{"formula": "RbC2O2", "sg": "C2/m", "xc": "PBEsol", "mean distance from the Rb site to its 6 nearest neighbours [Å]": 2.915}
{"formula": "Rb2NaInBr4", "sg": "P2/m", "xc": "HSE06", "mean distance from the Rb site to its 6 nearest neighbours [Å]": 3.451}
{"formula": "RbAgAsCl6", "sg": "C2", "case": "on the lattice of KAgAsCl6", "xc": "r2SCAN", "remark": "doubtful: two programs disagree under PBEsol", "mean distance from the Rb site to its 6 nearest neighbours [Å]": 3.210}
{"formula": "RbO2Cl", "sg": "C2/c", "xc": "PBEsol", "mean distance from the Rb site to its 6 nearest neighbours [Å]": 2.906}
{"formula": "Rb3La3S3Te2Se", "sg": "Cm", "xc": "r2SCAN", "mean distance from the Rb site to its 6 nearest neighbours [Å]": 3.521}